Computed values

| crystal | symmetry | system | theory | calculated electronic band gap [eV] |
|---|---|---|---|---|
| Ba2PN3 | P-1 | (001) surface, 18.8 Å film | HISS+SOC | 3.19 |
| ZrMoGe (001) surface | Pnma | d$_{slab}$ = 4.1 Å | r2SCAN+SOC | 0.00 |
| InGaSeTe | P6$_3$mc | freestanding sheet, layer count 1 | r2SCAN+D3(BJ) | 2.12 |
| In4AlP2As3 | Cm | (010) surface, 6.3 Å film | DFT-LDA | 0.58 |
| TiFeP (001) surface | Pnma | d$_{slab}$ = 10.1 Å | DFT (PBEsol) | 0.00 |
| AuSn$_5$P$_4$ (100) surface | I4/mmm | d$_{slab}$ = 7.8 Å | DFT (PBEsol) | 0.00 |
| Co$_2$AsTe$_2$ | P6$_3$/mmc | freestanding sheet, 4 monolayers | HSE06+D3(BJ) | 0.00 |
| Zr$_4$TiZn$_5$ (101) surface | P4/mmm | d$_{slab}$ = 12.7 Å | HISS | 0.00 |